Crystal	Space group	Case	Theory	Surface energy [J m⁻²]
(011̄2)-oriented Mo₃Se₄ surface	No. 148	Se-terminated, with Se and Mo beneath	DFT-r2SCAN	0.42
SiSe2	P21/c	(110) surface, ending in Se over Se and SiSe2	r2SCAN+rVV10	0.30
(0001)-oriented Al₃Hf₅N surface	No. 193	terminated by half a layer of Hf₂N, with Hf₃Al₃ beneath	DFT-r2SCAN	2.12
K2SnCl4·H2O	Pnma	(001) surface, ending in 2 Cl over 2 K	DFT-r2SCAN	0.23
(101)-oriented Pd₂YGe₂ surface	No. 139	terminated by half a layer of Y, with Pd beneath	DFT-r2SCAN	1.32
TlAlI4	P21/c	(001) surface, ending in I over I and TlAl	r2SCAN+rVV10	0.16
RhSbS	P213	(210) surface, ending in 2 Sb over 2 Rh	DFT-r2SCAN	1.35
KH2PO2	C2/c	(010) surface, ending in 2 H over K	DFT-r2SCAN	0.16